DFT results

formula  space group  functional  calculated density [g cm⁻³]  E_hull (compound itself excluded from the hull) [meV per atom]  lab value
CdCsHoTe3  #63  DFT-r2SCAN  5.77  -16  density 5.977 g/cm³ (orthorhombic, calculated from X-ray cell)